First-principles data

At the r2SCANh level, HfSnO₄ (P2/c) shows a static dielectric constant of 16.